Calculated properties

- N on O's site in amorphous InGaZnO4 (cooled at 3 K/ps), at an O site originally bonded to Ga at 1.87 Å, Zn at 2.06 Å, In at 2.12 Å: HSE06 (relaxed in HSE06) (remark: a learned potential made the glass; not checked against measurements, and a related check on crystals missed; the RPA puts such levels lower in energy; one site in one model) (1+/1-) level's depth below the conduction band minimum 1.10 eV